Simulation summary

Q: What does GGA-PBEsol give for trigonal CN3NbW3 (P3m1, #156)?
A: The ΔE_f is -0.5 eV atom⁻¹.

Q: What does vdW-DF-C09 give for hexagonal NbS8TaW2 (P-6m2, #187)?
A: The average volume per atom is 18 Å^3/atom.

Task: estimate the HSE06@PBE result for InAl2PAs2 (Imm2) (+2.4% biaxial strain in the (010) plane, other dimensions held).
Answer: calculated VBM–CBM gap 1.6 eV

Q: What does PET-OMAD-S (machine-learned potential) give for monoclinic RhRu (C2, #5) (+1% (010) biaxial strain)?
A: The strain energy per atom is 5.019 meV per atom and the average in-plane stress (tensile positive) is 5.907 GPa.

Task: estimate the GGA-PBE result for zincblende indium monobismuthide (+2% (110) biaxial strain) (remark: doubtful).
Answer: electronic DOS in a window of about ±0.2 eV centered on the Fermi energy 0.094 states/eV per atom

Q: What does r²SCAN give for cubic Mg4O8SnTi (F-43m, #216) (applied [110]–[001] shear of +4.5%)?
A: The strain energy per atom is 7.102 meV per atom and the shearing stress is 4.646 GPa.

Task: estimate the SevenNet-0 (machine-learned potential) result for rhombohedral AlInO3 (R3c, #161) (+0.75% (0001) biaxial strain) (remark: without LO-TO splitting).
Answer: highest Γ-point phonon frequency 641 1/cm

Q: What does GGA-PBE give for orthorhombic AlGa3P4 (Pmm2, #25) (applied [100]–[010] shear of +1.12%) (remark: doubtful: the k-points may have missed a band edge, or a crossing of bands)?
A: The calculated VBM–CBM gap is 1.6 eV.

Task: estimate the LAK result for trigonal Al10MoW (P312, #149).
Answer: electronic DOS in a window of about ±0.4 eV centered on the Fermi energy 0.172 states/eV per atom

Task: estimate the SCAN result for tetragonal AgLiS2Zn (I-4m2, #119) (remark: doubtful: it includes the strain energy of another functional's geometry).
Answer: ΔE_f -0.6 eV atom⁻¹

Q: What does GGA-PBE give for CaZn3O4 (Pm) (remark: without LO-TO splitting)?
A: The highest Γ-point phonon frequency is 539 1/cm.

Q: What does r²SCAN give for wurtzite GeSi (P63mc, #186) (+3% (0001) biaxial strain) (remark: doubtful: the gap is so narrow that the bands may be inverted)?
A: The average electron effective mass is 0.13 m₀.

Q: What does PET-OMat-S+D3(BJ) (machine-learned potential) give for trigonal BiSbSe2 (P3m1, #156)?
A: The ΔE_f is -0.3 eV atom⁻¹.

Task: estimate the HSE06@PBE result for γ-Si3N4 (Fd-3m).
Answer: calculated E_g (direct) 4.730 eV
When it is measured, the band gap is 4.8 eV (c (cubic)).

Q: What does GGA-PBE give for monoclinic zinc metavanadate (ZnV2O6) (C2, #5) (remark: doubtful: this method may have relaxed the cell to another structure than the given one)?
A: The average electron effective mass is 3.79 m₀.

Task: estimate the LDA result for trigonal HfS6Zr2 (P-3m1, #164).
Answer: ΔE_f -1.5 eV atom⁻¹